[DFT-r2SCAN] Co4AgRu5 (P4/mmm), ε_[100] = -1%, uniaxial (remark: doubtful): magnetic moment = 0.73 μ_B/atom
[MACE-MPA-0 (machine-learned potential)] WAu8 (I4/mmm) (remark: doubtful: it relaxed to a cell whose proportions differ from the given one's by over 8%): bulk elastic modulus = 142 GPa
[DFT-r2SCAN] UIrPb2 (Immm) (remark: doubtful: it relaxed to a cell whose proportions differ from the given one's by over 8%): average volume per atom = 25.7 Å3/atom
[DFT-HSE06] Ir2SbAsS2 (P21): calculated band gap Eg = 2.14 eV
[DFT-r2SCAN] CaInSi (P63/mmc), under an applied pressure of 2 GPa: DOS near EF (about ±0.2 eV) = 0.379 states/eV per atom
[DFT-r2SCAN] Ba2InTe4 (P21/m), biaxial ε∥ = +3%, (001) plane: average volume per atom = 40.3 Å3/atom
[DFT-HSE06] Cu8Sn3 (C2/m): DOS near EF (about ±0.4 eV) = 0.250 states/eV per atom
[MACE-MPA-0 (machine-learned potential)] KLiNb2S6 (R3), +3% biaxial strain in the (10-10) plane: strain energy per atom = 6.131 meV/atom, mean in-plane stress σ∥ (positive = tensile) = 1.160 GPa
[DFT-r2SCAN] α-Si3N4, sheared by +5.4% between the [0001] and [11-20] axes: electron band mass = 0.65 mₑ [experimental value: Si3N4 (amorphous): electron mass = 0.5 m_e (film, approximate value)]
[DFT-PBEsol] TaW3Si8 (C2/m), +1.2% shear strain between [001] and [010]: calculated band gap Eg = 0.00 eV
[DFT-r2SCAN] YScN2 (C2), biaxial ε∥ = +1%, (010) plane: unit cell dimension a = 5.837 Å, lattice parameter b = 9.955 Å, lattice constant c = 5.832 Å, mass density = 5.053 g/cm^3, average nearest-neighbour interatomic distance = 2.301 Å, minimum distance from Y to its nearest neighbors = 2.357 Å
[DFT-HSE06] Ga3AlPAs3 (Pmm2): unit cell dimension a = 3.975 Å, lattice parameter b = 7.950 Å, lattice constant c = 5.620 Å, mass density = 4.599 g/cm^3, average nearest-neighbour interatomic distance = 2.415 Å, minimum distance from Ga to its nearest neighbors = 2.382 Å
[N12] LaPd3Ni2 (P6/mmm): E_f = -0.43 eV per atom
[DFT-PBEsol] RaAs2O6 (P-31m), ε_[1-100] = +2.4%, uniaxial: average volume per atom = 14.2 Å3/atom
[PET-OMat-S (machine-learned potential)] PtAlIn (P4/nmm): average volume per atom = 20.0 Å3/atom
[DFT-r2SCAN] Ti3V3MoCo (R3): DOS near EF (about ±0.4 eV) = 1.085 states/eV per atom, configurational energy (R-3 ordering taken as zero) = 18.58 meV/atom
[MACE-MPA-0 (machine-learned potential)] CaC4O4 (I41/amd): average volume per atom = 14.0 Å3/atom
[r²SCAN+D3(BJ)] 1T-TiSe2 (P-3m1), ε_[1-100] = +1.5%, uniaxial: DOS near EF (about ±0.2 eV) = 0.215 states/eV per atom, average vF = 3.040 10⁵ m/s, strain energy per atom = 1.685 meV/atom, uniaxial stress σ (positive in tension) = 1.646 GPa
[TM] WSn2S4Se2 (C2/m) (remark: doubtful: it includes the strain energy of another functional's geometry): E_f = -0.43 eV per atom
[optPBE-vdW] Hf3Zr3PtNi (R3): average volume per atom = 19.8 Å3/atom
[DFT-HSE06] Mo3Co3Ru2 (Pmm2) (remark: doubtful): E_f = 0.14 eV per atom
[DFT-r2SCAN] TiOsFeAl (F-43m): E_f = -0.49 eV per atom
[DFT-HSE06] Ca6W2N6O (R-3), at 6 GPa: lowest photon energy hν with α ≥ 10 μm⁻¹ = 2.473 eV, reflectance (589 nm) = 22.52 %, refractive index at 589 nm = 2.806, optical constant k at λ = 589 nm = 0.000, refractive index at 193 nm = 2.278, optical constant k at λ = 193 nm = 1.409
[DFT-r2SCAN] SnHgS2 (P3m1): electron band mass = 0.55 mₑ